Simulation summary

- amorphous indium gallium oxide with an atomic In:Ga ratio of 1:1, O atom (bonded to 1 In and 2 Ga; to 2 In and 2 Ga without the defect; 2.29 Å from the defect) at an O vacancy (charge 0; the missing O was bonded to 1 In and 2 Ga; nearest metals Ga at 1.6 Å, In at 1.6 Å, Ga at 2.7 Å, Ga at 3.0 Å and In at 3.2 Å): LAK on r2SCAN geometries (remark: such values missed their lab check; a learned potential made the glass; the sign means little, as η is near 1) quadrupole coupling C_Q of ¹⁷O 3.22 MHz
- amorphous indium gallium oxide with an atomic In:Ga ratio of 2:1, In atom (bonded to 6 O; 3.70 Å from the defect) at an O vacancy holding one H (charge +1; as H on metal; the missing O was bonded to 1 In and 2 Ga; nearest metals Ga at 2.1 Å, Ga at 2.5 Å, In at 3.1 Å, Ga at 3.2 Å and Ga at 3.6 Å): r2SCAN (remark: not checked against measurements; a learned potential made the glass; without the cell's charged background, about 0.2 eV higher per unit of positive charge; with the core hole its sign may differ) initial-state In 1s binding-energy shift (relative to its element's mean in the defect-free film) -0.07 eV, initial-state In 1s binding-energy shift (relative to the same atom without the defect) 0.03 eV
- reaction Al(EtCp)(CH3)* → Al(EtCp)* + CH3* on Al-terminated RuAl(100): harmonic transition-state theory on RPBE//rev-vdW-DF2 log10 of the forward rate constant in s⁻¹ (200 °C) 0.3, log10 of the forward rate constant in s⁻¹ (300 °C) 2.6, log10 of the forward rate constant in s⁻¹ (400 °C) 4.2, log10 of the backward rate constant in s⁻¹ (300 °C, per site at unit coverages) 1.4
- amorphous TiO2 with 4.1 OH per nm², reaction MoCl5 → MoCl4* + Cl* at a full inhibitor layer of acetylacetone (enol) (bound by Hacac + OH* → C5H7O2* + H2O; 2.0 per nm²), less one molecule per cell,, 1.46 nm² cell: r2SCAN+rVV10 (remark: not checked against measurements; from a constrained structure, not a true saddle; one patch of a glass that a learned potential made; the true top may be higher) transition-state energy (relative to the separated reactants) -0.62 eV, activation barrier (from the adsorbed state) 0.58 eV, shift of the transition-state energy by the inhibitor (inhibited less uninhibited surface, each at its best site) 0.79 eV
- α-quartz SiO2(0001) with 9.7 F per nm², recoil ejection of SiF2 from the surface, kick along the outward normal to the group SiF2 as a whole, which has 2 Si-O bonds to the surface and whose Si lies 1.29 Å below the highest atom, 1.44 nm² cell at 0 K: r2SCAN mean length of its Si-O bonds to the surface (before the kick) 1.60 Å, mean Si-F bond length within the group (before the kick) 1.58 Å, total Bader charge of the group (before the kick) 1.61 e, Bader charge of the kicked Si (before the kick) 3.26 e, mean Bader charge of the O bonded to it (before the kick) -1.61 e
- surface vacancy on fcc Al(111), without surface reconstruction: r2SCAN (remark: not checked against measurements) Vineyard attempt frequency 8.3 THz, magnitude of the saddle's imaginary frequency 3.1 THz
- unsupported (100) nanosheet comprising 8 cationic layers of t-HfO$_2$ (P42/nmc), orientation given for a 3.6 × 3.6 × 5.2 Å bulk cell, top and bottom each with 2 × (O exchanged for 2 F) per 37 Å²: r2SCAN on r2SCAN+rVV10 geometries (remark: not checked against measurements) energy of the crystal that it was cut from relative to the bulk monoclinic (P21/c) phase 147.5 meV per cation
- zinc blende Ga0.75Sc0.25N with Gd on 4.17% of the cation sites, stress-free, one quasi-random Ga34Sc12Gd2N48 cell: PBEsol (remark: not checked against measurements) energy relative to the wurtzite phase 58.0 meV per formula unit
- NH$_2$⁻ + ScBr$_2$ fragmentation channel in DEA to gaseous ScBr$_2$(NH$_2$): r2SCAN-D4//ωB97X-D3(BJ) (remark: not checked against measurements) thermochemical threshold energy at 0 K 3.75 eV
- gaseous Ni(C2H4)(CO)2, name: dicarbonyl(ethylene)nickel: PBE0-D3(BJ)//ωB97X-D3(BJ) (remark: not checked against measurements; the double hybrid and the other functionals disagree) vertical ionization energy 7.99 eV, adiabatic ionization energy 7.62 eV
- interstitial As at the Σ5 (001) twist grain boundary in diamond-cubic Si, charge 0e, solute coverage 1/1.48 nm⁻²: DD-PBE0 (remark: not checked against measurements) segregation energy from an interstitial site in bulk Si (negative if bound) (most stable site) -1.96 eV
- 0.50 ML O/W(110) in the (2×1) phase (3-fold hollow sites), reaction MoF6 → MoF5* + F*, 1.13 nm² supercell: optB88-vdW//r2SCAN+rVV10 (remark: not checked against measurements; other bonds change too) reaction energy (from the separated reactants to the adsorbed products) -1.37 eV
- gas-phase reaction La(tBu)3 → La(tBu)2 + tBu: CCSD(T)//PBE0-D3(BJ) (remark: not checked against measurements; the program warned about an electronic state) bond dissociation enthalpy at 298 K 230.8 kJ/mol
- elementary step MoO$_2$Br$_2$* + * → MoOBr$_2$* + O* on tetragonal MoSi$_2$(112) with Si termination: rev-vdW-DF2 (remark: this method missed its lab check) activation barrier from the adsorbed reactant 0.28 eV, energy of the transition state relative to the gas-phase reactant -2.76 eV
- the reaction SiCl* → Cl* + Si* on Ru(0001): RPBE//rev-vdW-DF2 activation barrier from the adsorbed reactant 0.75 eV
- O in place of one Ti atom in the top plane of the Ti(0001) surface, O relaxes off the site: rev-vdW-DF2 (remark: this method missed its lab check on pure metals; magnetic, but relaxed without spin; metastable, as the impurity lies lower away from the site) substitution energy (O taken from gaseous H2O minus H2, Ti returned to solid Ti) -2.43 eV, segregation energy (from the like site 4.5 Å deep, negative if this site is favored) -1.00 eV
- InGaZnO$_4$ in a low-density amorphous state at 4.75 g/cm³, O atom (bonded to 2 Ga and 1 Zn; 3.25 Å from the defect) at an O vacancy (charge 0; the missing O was bonded to 1 In and 2 Ga; nearest metals In at 1.6 Å, Ga at 1.6 Å, Ga at 2.5 Å, Ga at 3.3 Å and Ga at 3.6 Å): r2SCAN (remark: such values missed their lab check; a learned potential made the glass; includes a lasting rearrangement of the glass) quadrupole coupling C_Q of ¹⁷O 4.80 MHz, field-gradient asymmetry η 0.56
- SiOCN glass (H atomic fraction 11%, model stoichiometry Si$_{40}$O$_{40}$N$_{18}$C$_{10}$H$_{14}$), reaction Si-N + HCl → Si-Cl + H-N of one molecule with one Si-N bond, single site selected for low E$_{TS}$, d(Si–N) = 1.69 Å, attacked Si bonded to 2 O + 2 N, leaving N to 1 H + 2 Si at θ = 117°, 135° from this bond: r2SCAN+rVV10 (remark: the glass is a bond-switching model; the attacked bond doesn't fully break) zero-point correction to the reaction energy (from the free gas and the empty glass) 0.19 eV
- the reaction AlH2F* → AlHF* + H* on Mo(110): harmonic transition-state theory on rev-vdW-DF2 (remark: this method missed its lab check on barriers) log10 of the forward rate constant in s⁻¹ (200 °C) 12.7, log10 of the forward rate constant in s⁻¹ (300 °C) 12.7, log10 of the forward rate constant in s⁻¹ (400 °C) 12.7, log10 of the backward rate constant in s⁻¹ (300 °C, per site at unit coverages) 11.3, log10 of the reaction probability per collision from the gas (300 °C) 0.0
- aqueous-phase silicon–oxygen bond cleavage by HF with participation of H$_3$O⁺ in hydrogen silsesquioxane modeled as the SiH(OH)$_2$–OSiH$_3$ cluster, associative route in 1 M pre-associated etchant with 3 extra explicit solvent waters: ωB97M-V/SMD//B3LYP-D4 (remark: this method missed its lab check; the change with temperature is unreliable) Gibbs energy barrier at 80 °C (largest rise from the reactants or any minimum reached first) 69.5 kJ/mol, log10 of the Eyring rate per bond in s⁻¹ (80 °C, 1 mol/L of preassociated etchant) 2.6
- ordered Hf$_{0.5}$Zr$_{0.5}$O$_2$ (space group P$\bar{1}$), Pb$_\text{Zr}$, ordered phase of the alloy: r2SCAN distance from the Pb atom to its nearest neighbour, O (charge 0) 2.11 Å, displacement of the Pb atom from the lattice site (charge 0) 0.05 Å, distance from the Pb atom to its nearest neighbour, O (charge -2) 2.25 Å, displacement of the Pb atom from the lattice site (charge -2) 0.12 Å
- the gas-phase reaction Al(N(CH3)2)2(CH3) → Al(N(CH3)2)2 + CH3: rev-vdW-DF2//PBE0-D3(BJ) (remark: not checked against measurements) reaction enthalpy at 298 K 333.4 kJ/mol
- amorphous InGaZnO_x (In/Ga/Zn molar ratio 1/2/1), O atom (bonded to 2 In, 1 Ga and 1 Zn; 3.96 Å from the defect) at interstitial H (charge -1; as H on metal; nearest metals Zn at 1.6 Å, In at 1.9 Å, Ga at 2.8 Å, In at 2.9 Å and In at 2.9 Å): r2SCAN (remark: not checked against measurements; a learned potential made the glass; usually not the lowest form at this charge; without the cell's charged background, about 0.2 eV higher per unit of positive charge; with the core hole its sign may differ) initial-state O 1s binding-energy shift (relative to its element's mean in the defect-free film) -0.28 eV, initial-state O 1s binding-energy shift (relative to the same atom without the defect) 0.01 eV
- Si2N2O (space group Cmc21), O on N's site, charge -2, spin 1/2, about C1 symmetry: PBEsol on HSE06 geometries (remark: this charge is never the stable one) net spin on all the N atoms 0.18 electrons, net spin on all the O atoms 0.14 electrons, net spin on all the Si atoms 0.68 electrons